Relaxed structures from a DFT study of Zn on Ga's site next to a vacancy of Sb in GaSb (F-43m)

They can include metastable forms and reference structures, such as a clean host or a free molecule. Learned potentials proposed many of the starting structures, and made any amorphous part.

A periodic cell (Ga127Sb127Zn, charge +2), relaxed in HSE06:
255
Lattice="-12.2812 12.2812 12.2812 12.2812 -12.2812 12.2812 12.2812 12.2812 -12.2812" pbc="T T T"
Sb 10.744 10.744 -10.731
Ga 9.204 9.204 -9.2
Ga 15.35 9.207 -9.196
Ga 9.208 15.351 -9.197
Sb 10.75 7.677 -7.673
Sb 16.884 7.672 -7.668
Sb 7.677 10.75 -7.673
Sb 7.672 16.884 -7.669
Ga 9.217 6.147 -6.134
Ga 15.344 6.141 -6.139
Ga 6.147 9.218 -6.135
Ga 12.281 9.212 -6.137
Ga 9.212 12.282 -6.137
Ga 6.141 15.345 -6.139
Sb 10.748 4.609 -4.603
Sb 16.877 4.608 -4.603
Sb 7.687 7.688 -4.605
Sb 13.814 7.676 -4.605
Sb 4.608 10.749 -4.603
Sb 10.748 10.749 -4.605
Sb 7.675 13.814 -4.605
Sb 4.608 16.878 -4.603
Ga 9.219 3.084 -3.057
Ga 15.345 3.071 -3.07
Ga 6.147 6.148 -3.091
Ga 12.281 6.143 -3.069
Ga 18.416 6.14 -3.074
Ga 3.083 9.22 -3.057
Ga 9.218 9.218 -3.068
Ga 6.143 12.282 -3.069
Ga 3.07 15.346 -3.07
Ga 6.14 18.416 -3.074
Zn 3.358 3.358 -2.783
Sb 10.748 1.537 -1.532
Sb 16.877 1.538 -1.533
Sb 7.663 4.605 -1.536
Sb 13.813 4.605 -1.535
Sb 4.604 7.664 -1.536
Sb 10.742 7.674 -1.535
Sb 1.537 10.749 -1.532
Sb 7.673 10.743 -1.535
Sb 13.814 10.741 -1.545
Sb 4.605 13.813 -1.535
Sb 10.741 13.815 -1.545
Sb 1.538 16.878 -1.533
Ga 9.217 0.006 0.007
Ga 15.344 0.001 0.001
Ga 21.457 -0.021 0.038
Ga 6.147 3.049 0.007
Ga 12.281 3.072 0.003
Ga 18.416 3.066 -0.001
Ga 3.049 6.148 0.007
Ga 9.205 6.138 -0.003
Ga 15.357 6.132 -0.008
Ga 0.006 9.218 0.006
Ga 6.137 9.206 -0.003
Ga 12.282 9.208 -0.01
Ga 3.071 12.282 0.003
Ga 9.208 12.283 -0.01
Ga 0.001 15.345 0
Ga 6.132 15.357 -0.008
Ga 3.066 18.416 -0.001
Ga -0.021 21.457 0.038
Ga 3.102 0.022 0.054
Ga 0.022 3.102 0.054
Sb 10.749 -1.532 1.537
Sb 16.884 -1.528 1.531
Sb 7.687 1.535 1.547
Sb 13.814 1.535 1.535
Sb 4.604 4.605 1.523
Sb 10.742 4.605 1.533
Sb 16.885 4.602 1.534
Sb 1.535 7.688 1.547
Sb 7.674 7.674 1.534
Sb 13.809 7.663 1.522
Sb 4.605 10.743 1.533
Sb 10.739 10.74 1.527
Sb -1.533 10.75 1.536
Sb 1.535 13.814 1.535
Sb 7.663 13.81 1.522
Sb -1.528 16.885 1.531
Sb 4.602 16.885 1.535
Sb 4.613 -1.549 1.557
Sb 1.538 1.538 1.56
Sb 19.943 1.543 1.552
Sb -1.549 4.613 1.557
Sb 1.543 19.943 1.552
Ga 15.376 9.175 3.034
Ga 9.175 15.376 3.035
Ga 9.203 -3.059 3.064
Ga 15.351 -3.056 3.067
Ga -0.001 -0.001 3.086
Ga 6.146 0.006 3.077
Ga 12.281 0.004 3.072
Ga 18.414 -0.005 3.079
Ga 3.083 3.084 3.08
Ga 9.217 3.072 3.078
Ga 15.353 3.063 3.067
Ga 0.006 6.147 3.077
Ga 6.137 6.138 3.065
Ga 12.282 6.131 3.067
Ga -3.06 9.204 3.063
Ga 3.072 9.218 3.077
Ga 9.208 9.208 3.067
Ga 0.003 12.282 3.072
Ga 6.13 12.283 3.068
Ga -3.056 15.351 3.067
Ga 3.063 15.353 3.067
Ga -0.006 18.414 3.079
Ga 6.129 18.43 3.062
Sb 10.744 -4.59 4.604
Sb 16.895 -4.583 4.592
Sb 1.536 -1.536 4.612
Sb 7.677 -1.532 4.61
Sb 13.817 -1.528 4.605
Sb -1.536 1.536 4.612
Sb 4.608 1.538 4.608
Sb 10.748 1.535 4.608
Sb 16.884 1.535 4.608
Sb 1.537 4.609 4.608
Sb 7.673 4.606 4.602
Sb 13.814 4.595 4.6
Sb -1.533 7.677 4.609
Sb 4.605 7.674 4.602
Sb 10.739 7.667 4.599
Sb 16.892 7.662 4.602
Sb -4.591 10.744 4.603
Sb 1.535 10.749 4.608
Sb 7.667 10.74 4.599
Sb 13.776 10.708 4.567
Sb -1.529 13.818 4.605
Sb 4.595 13.814 4.601
Sb 10.708 13.776 4.567
Sb -4.584 16.895 4.592
Sb 1.534 16.884 4.609
Sb 7.662 16.892 4.603
Ga 9.175 -6.103 6.12
Ga 6.133 -3.062 6.135
Ga 12.28 -3.054 6.14
Ga 3.072 0.004 6.14
Ga 9.212 0.004 6.141
Ga 15.353 -0.001 6.145
Ga 0.004 3.072 6.14
Ga 6.143 3.072 6.141
Ga 12.284 3.064 6.143
Ga -3.062 6.133 6.135
Ga 3.071 6.144 6.141
Ga 9.208 6.131 6.142
Ga 15.362 6.114 6.127
Ga -6.103 9.175 6.119
Ga 0.003 9.213 6.141
Ga 6.13 9.208 6.142
Ga -3.055 12.28 6.14
Ga 3.063 12.284 6.143
Ga -0.002 15.353 6.145
Ga 6.114 15.362 6.128
Ga 15.383 -6.086 6.162
Ga 12.293 9.154 6.152
Ga 9.154 12.294 6.153
Ga -6.086 15.384 6.162
Sb 10.708 10.708 7.635
Sb 10.705 -7.617 7.734
Sb 7.662 -4.589 7.684
Sb 13.819 -4.58 7.678
Sb 4.602 -1.532 7.675
Sb 10.745 -1.528 7.677
Sb 1.537 1.537 7.673
Sb 7.675 1.536 7.673
Sb 13.818 1.533 7.677
Sb -1.532 4.603 7.675
Sb 4.605 4.606 7.673
Sb 10.741 4.596 7.673
Sb 13.818 7.632 7.677
Sb -4.589 7.662 7.684
Sb 1.535 7.676 7.674
Sb 7.663 7.663 7.669
Sb -7.617 10.705 7.734
Sb -1.529 10.746 7.677
Sb 4.595 10.742 7.674
Sb -4.581 13.819 7.679
Sb 1.532 13.818 7.678
Sb 7.632 13.818 7.677
Ga 12.303 -6.086 9.243
Ga 3.071 -3.073 9.204
Ga 9.207 -3.056 9.21
Ga 0.002 0.003 9.204
Ga 6.141 0.002 9.204
Ga 12.285 -0.001 9.213
Ga -3.074 3.072 9.204
Ga 3.07 3.071 9.205
Ga 9.207 3.063 9.212
Ga 0.001 6.141 9.204
Ga 6.132 6.133 9.216
Ga 12.269 6.114 9.221
Ga -3.057 9.208 9.21
Ga 3.063 9.208 9.212
Ga 9.175 9.175 9.236
Ga 15.34 9.158 9.199
Ga -6.087 12.303 9.243
Ga -0.002 12.285 9.213
Ga 6.114 12.269 9.222
Ga 9.158 15.34 9.2
Ga 11.957 11.957 9.559
Sb 4.604 -4.606 10.743
Sb 7.672 -1.528 10.744
Sb 4.608 1.538 10.737
Sb 10.749 1.535 10.743
Sb -4.606 4.604 10.743
Sb 1.537 4.608 10.737
Sb 7.675 4.603 10.744
Sb -1.529 7.672 10.744
Sb 4.602 7.675 10.744
Sb 1.534 10.749 10.743
Sb 10.706 -10.688 10.805
Sb 7.67 -7.668 10.754
Sb 13.775 -7.662 10.759
Sb 10.732 -4.583 10.754
Sb -7.668 7.67 10.754
Sb 10.743 7.662 10.751
Sb -10.687 10.705 10.805
Sb -4.584 10.732 10.754
Sb 7.662 10.743 10.751
Sb -7.663 13.776 10.759
Ga 9.217 -6.138 12.284
Ga 6.149 -3.079 12.27
Ga 3.081 -0.012 12.254
Ga 9.219 -0.005 12.273
Ga -0.013 3.081 12.255
Ga 6.14 3.067 12.275
Ga -3.079 6.15 12.27
Ga 3.066 6.14 12.275
Ga 9.202 6.13 12.29
Ga -6.138 9.216 12.284
Ga -0.006 9.22 12.274
Ga 6.129 9.202 12.29
Sb 7.677 -4.606 13.815
Sb 4.611 -1.538 13.802
Sb 1.536 1.537 13.772
Sb 7.692 1.544 13.802
Sb -1.538 4.611 13.803
Sb 4.613 4.614 13.81
Sb -4.607 7.677 13.816
Sb 1.543 7.692 13.803
Sb 7.675 7.675 13.817
Ga 6.149 -6.152 15.342
Ga 0.012 0.012 15.294
Ga 6.178 -0.021 15.316
Ga 3.059 3.059 15.298
Ga -0.022 6.178 15.316
Ga 6.143 6.144 15.357
Sb 4.664 1.594 16.846
Sb 1.594 4.664 16.846
Ga 3.419 -0.324 18.097
Ga -0.324 3.419 18.097
Sb 4.618 4.619 19.916

A periodic cell (Ga127Sb127Zn), relaxed in r2SCAN:
255
Lattice="-12.2643 12.2643 12.2643 12.2643 -12.2643 12.2643 12.2643 12.2643 -12.2643" pbc="T T T"
Ga 15.306 9.207 -9.191
Ga 12.24 12.257 -9.192
Sb 13.757 10.73 -7.668
Sb 7.66 16.851 -7.658
Ga 9.162 12.229 -6.169
Ga 9.191 6.132 -6.133
Ga 15.328 6.146 -6.129
Ga 12.24 9.206 -6.14
Ga 6.127 15.319 -6.123
Sb 4.605 4.604 -4.598
Sb 10.727 4.604 -4.596
Sb 16.863 4.605 -4.601
Sb 7.682 7.69 -4.602
Sb 13.797 7.688 -4.607
Sb 10.761 10.801 -4.623
Sb 7.672 13.796 -4.602
Ga 3.071 3.068 -3.062
Ga 9.193 3.069 -3.065
Ga 15.335 3.07 -3.065
Ga 21.457 3.067 -3.064
Ga 6.143 6.148 -3.068
Ga 12.271 6.147 -3.081
Ga 3.061 9.194 -3.064
Ga 9.228 9.247 -3.077
Ga 6.127 12.274 -3.078
Ga 6.11 18.407 -3.068
Ga 9.156 15.365 -3.032
Sb 10.741 7.692 -1.554
Sb 4.599 1.532 -1.528
Sb 16.869 1.535 -1.529
Sb 1.533 4.592 -1.525
Sb 7.662 4.606 -1.53
Sb 13.798 4.607 -1.541
Sb 4.595 7.664 -1.531
Sb 16.843 7.682 -1.538
Sb 1.526 10.702 -1.508
Sb 7.66 10.739 -1.546
Sb 4.589 13.792 -1.534
Sb 7.619 16.879 -1.518
Ga 12.284 9.322 -0.13
Ga 3.064 0.004 0.013
Ga 21.456 0 -0.001
Ga 0.007 3.052 0.014
Ga 6.124 3.07 0.012
Ga 12.267 3.07 -0.012
Ga 18.407 3.065 0.015
Ga 3.065 6.128 0.009
Ga 9.205 6.15 -0.013
Ga 15.329 6.142 -0.004
Ga 0.005 9.148 0.045
Ga 6.132 9.2 -0.006
Ga 3.061 12.256 0.002
Ga 9.223 12.27 -0.048
Ga 0.004 15.328 0.003
Ga 6.11 15.329 0.01
Ga 3.062 18.396 -0.002
Ga -0.002 21.468 0.006
Sb 4.596 -1.528 1.547
Sb 7.675 1.534 1.523
Sb 13.796 1.535 1.524
Sb 4.578 4.595 1.549
Sb 10.737 4.612 1.516
Sb 16.859 4.602 1.531
Sb 7.664 7.668 1.526
Sb 13.788 7.736 1.456
Sb -1.525 10.715 1.547
Sb 4.594 10.721 1.534
Sb 10.74 10.746 1.502
Sb 1.533 13.794 1.537
Sb 7.679 13.796 1.504
Sb -1.529 16.862 1.536
Sb 4.587 16.867 1.543
Sb 1.531 19.927 1.53
Sb 1.533 1.526 1.556
Sb 19.946 1.531 1.557
Sb -1.523 4.579 1.559
Sb 1.523 7.588 1.603
Ga 12.27 6.178 3.015
Ga 9.204 9.206 3.045
Ga 15.325 9.201 3.047
Ga 6.14 12.262 3.048
Ga 9.195 -3.065 3.066
Ga 6.136 0.02 3.069
Ga 12.266 -0.002 3.055
Ga 18.379 0.001 3.056
Ga -3.036 3.056 3.113
Ga 3.044 3.076 3.107
Ga 9.207 3.071 3.053
Ga 15.326 3.069 3.061
Ga 6.128 6.128 3.059
Ga 18.396 6.127 3.067
Ga -3.061 9.178 3.073
Ga 3.061 9.179 3.068
Ga 0.003 12.26 3.072
Ga -3.063 15.334 3.07
Ga 3.057 15.333 3.074
Ga 9.19 15.326 3.06
Ga -0.002 18.403 3.07
Ga 0.019 6.003 3.189
Sb 4.596 -4.585 4.603
Sb 19.888 -1.551 4.58
Sb 7.662 -1.533 4.599
Sb 13.792 -1.538 4.594
Sb 10.737 1.534 4.589
Sb 16.854 1.535 4.597
Sb 4.605 1.558 4.596
Sb 7.681 4.61 4.589
Sb 13.791 4.625 4.569
Sb -1.525 7.635 4.613
Sb 4.579 7.635 4.603
Sb 10.74 7.68 4.582
Sb 16.858 7.667 4.588
Sb 1.534 10.722 4.601
Sb 7.66 10.723 4.589
Sb -1.533 13.794 4.602
Sb 4.606 13.797 4.589
Sb 10.724 13.791 4.594
Sb 1.529 16.87 4.607
Sb 7.661 16.863 4.595
Sb -1.548 19.926 4.599
Sb -1.503 1.51 4.668
Sb 1.461 4.365 4.813
Zn 3.305 -0.246 5.885
Ga 12.266 -3.077 6.129
Ga 18.379 -3.075 6.133
Ga 9.212 -0.011 6.12
Ga 15.326 -0.004 6.127
Ga 6.174 3.041 6.104
Ga 12.269 3.075 6.114
Ga -3.041 6.085 6.137
Ga 3.008 6.089 6.106
Ga 9.214 6.138 6.118
Ga 15.325 6.135 6.123
Ga -6.124 9.181 6.129
Ga -0.003 9.19 6.133
Ga 6.118 9.183 6.123
Ga 12.267 9.205 6.127
Ga -3.075 12.261 6.126
Ga 3.069 12.263 6.123
Ga 9.189 12.259 6.129
Ga -0.003 15.335 6.136
Ga 6.129 15.332 6.131
Ga 6.136 -3.063 6.151
Ga 0.085 2.587 6.597
Sb 4.642 4.62 7.614
Sb 7.675 -4.608 7.665
Sb 13.796 -4.607 7.667
Sb 4.605 -1.535 7.69
Sb 10.737 -1.543 7.666
Sb 16.854 -1.534 7.666
Sb 7.693 1.529 7.66
Sb 13.792 1.529 7.661
Sb -1.51 4.513 7.671
Sb 10.741 4.604 7.657
Sb 16.853 4.599 7.659
Sb -4.586 7.637 7.663
Sb 1.53 7.654 7.663
Sb 7.677 7.67 7.652
Sb 13.797 7.67 7.661
Sb -7.659 10.722 7.664
Sb -1.54 10.727 7.659
Sb 4.598 10.728 7.658
Sb 10.732 10.735 7.661
Sb -4.602 13.796 7.665
Sb 1.539 13.798 7.661
Sb 7.662 13.798 7.663
Ga 0.085 0.467 8.718
Ga 6.124 -6.12 9.201
Ga 12.267 -6.144 9.202
Ga 9.207 -3.079 9.203
Ga 3.044 -3.024 9.207
Ga 6.174 -0.027 9.172
Ga 12.269 -0.017 9.206
Ga 9.219 3.062 9.193
Ga 15.325 3.064 9.195
Ga -0.038 6.128 9.163
Ga 6.159 6.147 9.213
Ga 12.268 6.136 9.195
Ga -3.074 9.193 9.193
Ga 3.06 9.197 9.188
Ga 9.202 9.203 9.201
Ga -6.135 12.264 9.199
Ga -0.004 12.264 9.185
Ga 6.127 12.265 9.193
Ga 3.318 3.31 9.441
Sb 1.461 -1.318 10.496
Sb -1.51 1.539 10.644
Sb 10.727 -10.728 10.735
Sb 7.662 -7.661 10.738
Sb 10.737 -4.615 10.743
Sb 7.681 -1.543 10.742
Sb 10.741 1.526 10.735
Sb 7.686 4.597 10.728
Sb 13.795 4.598 10.729
Sb -7.677 7.676 10.734
Sb -1.544 7.657 10.727
Sb 4.6 7.67 10.725
Sb 10.735 7.669 10.729
Sb -10.735 10.74 10.737
Sb -4.603 10.727 10.73
Sb 1.526 10.729 10.721
Sb 7.66 10.734 10.726
Sb -1.532 13.798 10.723
Sb 4.642 1.482 10.752
Sb 1.484 4.622 10.754
Ga 3.008 -0.025 12.22
Ga 9.205 -6.145 12.281
Ga 6.128 -3.072 12.26
Ga 9.214 -0.014 12.27
Ga -0.038 3.031 12.26
Ga 6.159 3.081 12.278
Ga -3.085 6.132 12.263
Ga 3.084 6.145 12.276
Ga 9.209 6.137 12.268
Ga -6.141 9.204 12.272
Ga -0.006 9.193 12.253
Ga 6.134 9.202 12.265
Ga -3.062 12.262 12.254
Ga 3.058 12.264 12.253
Sb 7.664 -4.605 13.799
Sb 4.579 -1.529 13.766
Sb 1.53 1.532 13.785
Sb 7.677 1.521 13.801
Sb -1.544 4.596 13.789
Sb 4.6 4.593 13.802
Sb -4.605 7.669 13.8
Sb 1.525 7.665 13.796
Sb 7.662 7.661 13.793
Sb -1.535 10.727 13.791
Sb 4.587 10.731 13.786
Sb 10.716 10.732 13.794
Ga -0.003 0.002 15.321
Ga 6.118 -0.009 15.315
Ga 3.06 3.057 15.328
Ga -6.141 6.14 15.336
Ga -0.006 6.122 15.325
Ga 6.134 6.133 15.333
Ga 3.066 9.196 15.328
Ga 9.188 9.197 15.328
Sb 1.534 -1.531 16.854
Sb 7.66 -1.543 16.854
Sb 4.598 1.527 16.86
Sb 1.526 4.589 16.86
Sb 7.66 4.595 16.866
Sb -1.535 7.66 16.858
Sb 4.587 7.655 16.863
Ga 3.069 -0.008 18.394
Ga -0.004 3.054 18.395
Ga 6.127 3.062 18.396
Ga -3.062 6.123 18.393
Ga 3.058 6.121 18.396
Sb 1.539 1.53 19.93
Sb -1.532 4.591 19.929
Ga 3.057 -3.058 21.465
Ga -0.003 0.005 21.466

A periodic cell (Ga127Sb127Zn), relaxed in HSE06:
255
Lattice="-12.2812 12.2812 12.2812 12.2812 -12.2812 12.2812 12.2812 12.2812 -12.2812" pbc="T T T"
Sb 10.749 10.754 -10.748
Ga 9.217 9.221 -9.21
Sb 10.745 7.68 -7.673
Sb 7.673 10.746 -7.673
Ga 15.351 6.14 -6.141
Ga 12.276 9.22 -6.137
Ga 9.203 12.284 -6.136
Ga 6.148 15.353 -6.125
Sb 10.745 4.609 -4.601
Sb 16.874 4.605 -4.595
Sb 7.67 7.671 -4.61
Sb 13.809 7.674 -4.608
Sb 10.736 10.748 -4.598
Sb 7.688 13.817 -4.58
Ga 9.217 3.071 -3.06
Ga 15.344 3.069 -3.06
Ga 21.485 3.069 -3.07
Ga 6.132 6.133 -3.079
Ga 12.276 6.144 -3.061
Ga 18.424 6.135 -3.072
Ga 9.193 9.21 -3.071
Ga 6.116 12.282 -3.083
Ga 6.14 18.419 -3.066
Sb 7.625 10.727 -1.554
Sb 13.767 10.716 -1.565
Sb 10.749 1.533 -1.527
Sb 7.673 4.608 -1.536
Sb 13.81 4.607 -1.526
Sb 19.953 4.601 -1.531
Sb 4.593 7.664 -1.539
Sb 10.736 7.683 -1.534
Sb 16.89 7.669 -1.53
Sb 1.533 10.747 -1.534
Sb 4.594 13.821 -1.537
Sb 7.67 16.878 -1.524
Sb 4.601 19.957 -1.54
Ga 6.138 3.07 -0.003
Ga 12.279 3.07 0.012
Ga 18.417 3.069 0.003
Ga 3.062 6.13 -0.004
Ga 9.203 6.145 0.003
Ga 15.347 6.141 0.008
Ga 0.005 9.206 0.001
Ga 6.116 9.198 0.001
Ga 12.245 9.211 0.034
Ga 9.161 12.244 -0.037
Ga 3.065 12.283 0.002
Ga 6.134 15.341 0.009
Ga 3.066 18.425 -0.005
Sb 1.542 1.537 1.533
Sb 7.673 1.536 1.534
Sb 13.823 1.533 1.537
Sb 19.955 1.534 1.536
Sb -1.533 4.6 1.537
Sb 4.612 4.613 1.535
Sb 10.739 4.609 1.54
Sb 16.886 4.608 1.54
Sb 1.536 7.669 1.538
Sb 7.688 7.702 1.536
Sb 13.815 7.685 1.535
Sb -1.524 10.74 1.542
Sb 4.594 10.744 1.539
Sb 10.762 10.827 1.522
Sb 1.53 13.819 1.537
Sb 7.679 13.817 1.536
Sb -1.528 16.896 1.532
Sb 4.595 16.887 1.532
Sb 1.534 19.965 1.531
Ga 3.063 -3.059 3.069
Ga 9.203 -3.07 3.069
Ga -0.003 0.012 3.07
Ga 6.136 0.003 3.069
Ga 12.279 -0.005 3.063
Ga 18.42 -0.003 3.07
Ga 3.073 3.077 3.071
Ga 9.202 3.072 3.075
Ga 15.355 3.071 3.077
Ga 21.483 3.075 3.072
Ga 0.004 6.132 3.075
Ga 12.277 6.148 3.068
Ga 6.148 6.156 3.072
Ga -3.051 9.202 3.083
Ga 3.065 9.206 3.079
Ga 9.233 9.256 3.065
Ga 15.29 9.256 3.094
Ga 0.006 12.271 3.087
Ga 6.134 12.291 3.06
Ga -3.054 15.362 3.081
Ga 3.065 15.354 3.073
Ga 9.166 15.389 3.108
Ga 0.002 18.432 3.071
Ga 6.121 18.431 3.068
Sb 4.593 -4.595 4.605
Sb 10.73 -4.601 4.605
Sb 1.528 -1.526 4.607
Sb 7.672 -1.531 4.601
Sb 13.813 -1.542 4.596
Sb -1.542 1.54 4.609
Sb 4.605 1.541 4.608
Sb 10.748 1.537 4.599
Sb 16.893 1.535 4.613
Sb -4.61 4.613 4.614
Sb 1.537 4.601 4.614
Sb 7.671 4.615 4.613
Sb 13.818 4.614 4.601
Sb -1.525 7.659 4.622
Sb 4.6 7.672 4.616
Sb 10.755 7.707 4.59
Sb -4.586 10.733 4.614
Sb 1.528 10.718 4.635
Sb 7.67 10.757 4.597
Sb -1.528 13.814 4.615
Sb 4.595 13.813 4.606
Sb -4.607 16.886 4.604
Sb 1.53 16.889 4.608
Sb 7.63 16.907 4.626
Ga 12.302 9.346 6.01
Ga 9.201 -6.139 6.142
Ga 6.143 -3.072 6.135
Ga 12.28 -3.077 6.135
Ga 18.414 -3.079 6.133
Ga 3.066 0.008 6.14
Ga 9.217 -0.004 6.132
Ga 15.343 -0.004 6.13
Ga -0.004 3.068 6.148
Ga 12.285 3.075 6.132
Ga 9.217 6.161 6.131
Ga 15.347 6.161 6.136
Ga -6.144 9.214 6.146
Ga 6.14 9.215 6.138
Ga 3.066 12.276 6.144
Ga 9.238 12.291 6.093
Ga -6.131 15.33 6.14
Ga -3.073 18.42 6.138
Ga 6.127 3.078 6.155
Ga -3.064 6.131 6.161
Ga 3.065 6.136 6.16
Ga 0.007 9.162 6.192
Ga -3.059 12.274 6.153
Ga 6.121 15.349 6.15
Ga 0.003 15.352 6.15
Sb 13.806 7.755 7.6
Sb 10.756 10.766 7.647
Sb 10.73 -7.676 7.68
Sb 7.673 -4.602 7.679
Sb 13.815 -4.602 7.679
Sb 4.609 -1.53 7.669
Sb 10.751 -1.534 7.671
Sb 16.874 -1.539 7.663
Sb 1.533 1.535 7.685
Sb 7.692 1.547 7.667
Sb 13.817 1.538 7.669
Sb -1.526 4.59 7.706
Sb 4.585 4.598 7.707
Sb 10.756 4.622 7.659
Sb 16.881 4.616 7.672
Sb -4.606 7.672 7.68
Sb 7.675 7.681 7.672
Sb -1.528 10.731 7.692
Sb 4.601 10.742 7.676
Sb -4.591 13.814 7.686
Sb 1.534 13.812 7.683
Sb 7.69 13.817 7.651
Sb 1.524 7.6 7.755
Ga 12.28 -6.146 9.204
Ga 3.09 -3.088 9.193
Ga 9.223 -3.076 9.205
Ga 15.347 -3.069 9.212
Ga -0.036 0.034 9.211
Ga 6.174 -0.016 9.19
Ga 12.286 0.001 9.205
Ga 9.23 3.083 9.202
Ga 15.346 3.079 9.206
Ga 6.137 6.146 9.214
Ga 12.288 6.192 9.162
Ga -3.062 9.191 9.223
Ga 3.069 9.199 9.214
Ga 9.219 9.223 9.191
Ga -6.148 12.276 9.197
Ga 0.003 12.275 9.222
Ga 6.151 12.281 9.195
Ga -3.048 3.065 9.256
Ga 3.009 3.094 9.255
Ga 0.02 6.01 9.346
Sb 13.813 -7.686 10.739
Sb 10.751 -4.61 10.747
Sb 7.699 -1.535 10.746
Sb 10.757 1.542 10.74
Sb 4.659 1.588 10.716
Sb 7.695 4.614 10.732
Sb 13.809 4.635 10.718
Sb 4.585 7.658 10.749
Sb 10.753 7.692 10.731
Sb -4.609 10.738 10.741
Sb 7.673 10.741 10.738
Sb -7.675 13.816 10.739
Sb 4.611 13.813 10.741
Sb 10.742 13.812 10.74
Sb -1.519 1.522 10.826
Sb -1.525 7.647 10.766
Sb 1.536 10.736 10.753
Sb 1.46 4.381 10.989
Ga 3.358 -0.274 12.007
Ga 12.279 -9.218 12.276
Ga 9.217 -6.149 12.277
Ga 6.174 -3.091 12.265
Ga 9.234 0.002 12.283
Ga 6.189 3.098 12.306
Ga 12.287 3.087 12.271
Ga -3.043 6.094 12.291
Ga 3.049 6.096 12.27
Ga 9.223 6.153 12.274
Ga -6.13 9.195 12.281
Ga 0.007 9.195 12.294
Ga 6.133 9.197 12.276
Ga 12.284 9.222 12.275
Ga -9.206 12.279 12.275
Ga -3.075 12.276 12.279
Ga 3.075 12.275 12.279
Ga 9.206 12.279 12.276
Ga 0.052 2.602 12.764
Sb 7.692 -4.614 13.828
Sb 7.708 1.538 13.819
Sb -1.514 4.541 13.846
Sb 4.622 4.614 13.785
Sb -4.591 7.651 13.817
Sb 1.535 7.651 13.822
Sb 7.69 7.686 13.813
Sb -7.67 10.741 13.813
Sb -1.539 10.74 13.812
Sb 4.606 10.739 13.816
Sb 4.658 -1.565 13.869
Ga 0.053 0.484 14.881
Ga 6.15 6.14 15.33
Ga 3.07 9.196 15.346
Ga 6.127 -6.126 15.359
Ga 6.189 0.025 15.379
Ga -0.023 6.136 15.361
Zn 3.315 3.319 15.6
Sb 1.459 -1.292 16.662
Sb -1.514 1.565 16.822
Sb 4.586 -4.574 16.88
Sb 4.622 1.504 16.895
Sb 1.491 4.613 16.894
Sb 4.604 7.66 16.88
Ga 3.048 -0.012 18.377
Ga -0.023 3.079 18.417
Ga 3.047 6.134 18.415
Sb 4.585 -1.532 19.939
Sb 1.536 1.54 19.932
Sb 4.604 4.599 19.941
Ga 3.069 -3.068 21.48
Ga 0.007 0.013 21.476
Ga 3.07 3.065 21.477
Sb 1.536 -1.528 23.017
